Computed values

| Compound | Space group | Method | Result |
|---|---|---|---|
| CaTiN2 | R-3m | r2SCAN | distance to the next valence band 0.00 eV |
| Hf3SiC | Cmcm | r2SCAN | mean Bader basin volume (Hf) 14.8 Å³; mean Bader basin volume (Si) 23.6 Å³; mean Bader basin volume (C) 14.0 Å³ |
| LaSc4Se6 | Cmcm | r2SCAN | field gradient Vzz (La) 12.3 ×10²¹ V/m²; field gradient's asymmetry (La) 0.70; quadrupole coupling size (La) 61.1 MHz; highest NQR line (La) 12.4 MHz |
| TaNbCu2Al2 | Amm2 | r2SCAN | interband ε2 (0.5 eV) 66; interband ε2 (0.75 eV) 53; interband ε2 (1 eV) 51; interband ε2 (1.25 eV) 49; interband ε2 (1.5 eV) 33; interband ε2 (2 eV) 21 |
| Ba5Al5P | P-6m2 | r2SCAN | states at the Fermi level 0.20 per eV per atom |
| CaPd3 | Pm-3m | r2SCAN | interband ε2 (0.5 eV) 15; interband ε2 (0.75 eV) 8.1; interband ε2 (1 eV) 14; interband ε2 (1.25 eV) 26; interband ε2 (1.5 eV) 29; interband ε2 (2 eV) 14 |
| Cs2CaEuBi2 | P-4m2 | r2SCAN+rVV10 shifted to the HSE06 gap | refractive index at long wavelengths 2.44; electronic permittivity 5.94; refractive index at 589 nm 2.74; birefringence at long wavelengths 0.019; birefringence at 589 nm 0.084; onset of direct absorption at 1 per μm 1.66 eV |
| Ca2PbI6 | R-3m | r2SCAN+rVV10 | energy above hull 1 meV/atom; cohesive energy 3.28 eV/atom; density 4.72 g/cm³; formation energy with spin-orbit coupling -1.434 eV/atom |
| TiCuGa | Imma | r2SCAN | colour CIELAB (L*) 76; colour CIELAB (a*) 1; colour CIELAB (b*) 6; colour CIELAB (C*) 6 |
| CaCuGe3 | P2/m | r2SCAN | mean Bader charge (Ca) 1.39 e; mean Bader charge (Cu) -0.27 e; mean Bader charge (Ge) -0.38 e |
| Tl2PbNi2O6 | C2/m | r2SCAN+U | site moments (Tl) -0.08 μB; site moments (Ni) 1.62 μB |
| AuAlTe2 | P1 | r2SCAN+rVV10 | electrons per atom (filled shells, Au 5d) 9.7; band centre from the valence band top (filled shells, Au 5d) -4.28 eV; electrons per atom (filled shells, Al 3p) 1.9; electrons per atom (filled shells, Te 5s) 1.8; band centre from the valence band top (filled shells, Te 5s) -11.19 eV; electrons per atom (filled shells, Te 5p) 4.4 |